DFT results

compound  system  functional  remark  oxygen-17 quadrupolar coupling C_Q [MHz]
amorphous InGaZnO4 (cooled at 3 K/ps)  O atom (bonded to 3 In and 1 Ga at 1.91 to 2.23 Å), defect-free, quenched sample 2  HSE06 on r2SCAN geometries  such values missed their lab check; a learned potential made the glass  -2.42